compound, space group, functional, result
tetragonal Ag4CuF6, No. 128, DFT-r2SCAN, nearest-neighbour bond length d(Cu–F) 1.86 angstrom; nearest-neighbour bond length d(Ag–F) 2.45 angstrom
orthorhombic C6H6N4NiS2, No. 19, r2SCAN+rVV10, nearest-neighbour bond length d(C–H) 1.09 angstrom; nearest-neighbour bond length d(C–N) 1.15 angstrom; nearest-neighbour bond length d(C–S) 1.63 angstrom; nearest-neighbour bond length d(Ni–N) 1.99 angstrom
monoclinic GdPd3As2, No. 12, DFT-r2SCAN, nearest-neighbour bond length d(Pd–As) 2.40 angstrom; nearest-neighbour bond length d(Gd–As) 3.08 angstrom; nearest-neighbour bond length d(Gd–Pd) 3.12 angstrom
trigonal KNiIrCl6, No. 149, r2SCAN+U+rVV10, nearest-neighbour bond length d(Ir–Cl) 2.35 angstrom; nearest-neighbour bond length d(Ni–Cl) 2.41 angstrom; nearest-neighbour bond length d(K–Cl) 3.07 angstrom
triclinic FrSnSe2S, No. 2, r2SCAN+rVV10, shortest Se–Se distance 2.40 angstrom; nearest-neighbour bond length d(Sn–S) 2.43 angstrom; nearest-neighbour bond length d(Sn–Se) 2.54 angstrom; nearest-neighbour bond length d(Fr–S) 3.59 angstrom
monoclinic La3NiAg, No. 12, DFT-r2SCAN, shortest Ni–Ni distance 2.61 angstrom; nearest-neighbour bond length d(La–Ni) 2.76 angstrom; shortest Ag–Ag distance 3.10 angstrom; nearest-neighbour bond length d(La–Ag) 3.13 angstrom
Hf4NbGa3, I4/mcm, DFT-r2SCAN, shortest Ga–Ga distance 2.65 angstrom; shortest Nb–Nb distance 2.65 angstrom; nearest-neighbour bond length d(Nb–Ga) 2.76 angstrom; nearest-neighbour bond length d(Hf–Ga) 2.82 angstrom
trigonal ordered Cs0.5Li0.5InI4, No. 147, r2SCAN+rVV10, nearest-neighbour bond length d(In–I) 2.73 angstrom; nearest-neighbour bond length d(Li–I) 2.96 angstrom; nearest-neighbour bond length d(Cs–I) 4.22 angstrom